Calculated properties

## W-Rh compound WRh8 (space group I4/mmm), (100)-oriented surface, 8.1 Å film
PET-OMAD-S (machine-learned potential) results
surface energy: 2.68 J m-2

## YPd7Si2 (yttrium palladium silicide) (space group I4/mmm), neutral O interstitial defect, 30-atom cell, from the pure elements
SevenNet-l3i5 (machine-learned potential) results
defect formation enthalpy ΔHf: 0.04 eV

## NbMoO4 (space group I-4m2)
rev-vdW-DF2 results
DOS near EF (about ±0.2 eV): 0.276 states/eV per atom

## Mg-La-In compound Mg2La3In (space group C2/m), Cd-for-In substitution, 1 in 4
HSE06 hybrid DFT results
substitutional energy: 0.58 eV